Calculated properties

Compound	Space group	Theory	Result
KNaBeI₄	Pnma	hybrid DFT (HSE06)	calculated smallest direct band-gap energy Eg,dir 5.10 eV; calculated E_gap with SO coupling 4.75 eV
AgI₂	R-3m	hybrid DFT (HSE06)	calculated smallest direct band-gap energy Eg,dir 1.06 eV